First-principles data

amorphous In-Ga-Zn oxide (In:Ga:Zn = 1:3:6), O atom (neighbours Ga at 1.88 Å (which has 4 O), Zn at 2.06 Å (4 O), Zn at 2.09 Å (4 O), In at 2.17 Å (5 O); 2.38 Å from the defect) at an O vacancy (charge +2; the missing O was bonded to 1 Ga and 3 Zn; nearest metals Zn at 2.2 Å, Ga at 2.3 Å, Zn at 2.5 Å, Zn at 2.6 Å and Ga at 3.1 Å) by r2SCAN meta-GGA (remark: such values missed their lab check; a learned potential made the glass; includes a lasting rearrangement of the glass) -> C_Q(¹⁷O) -2.20 MHz, quadrupolar asymmetry 0.73
non-crystalline In–Ga–Zn oxide with [In]:[Ga]:[Zn] = 2:1:3, O atom (neighbours Zn at 1.92 Å (which has 4 O), Zn at 1.97 Å (4 O), In at 2.19 Å (5 O), In at 2.20 Å (6 O); 2.67 Å from the defect) at an O vacancy holding one H (charge +1; as H on metal; the missing O was bonded to 2 In and 2 Zn; nearest metals Zn at 2.0 Å, In at 2.1 Å, In at 2.4 Å, Zn at 2.5 Å and Zn at 3.5 Å) by r2SCAN meta-GGA (remark: such values missed their lab check; a learned potential made the glass; the sign means little, as η is near 1) -> C_Q(¹⁷O) -1.45 MHz, quadrupolar asymmetry 0.82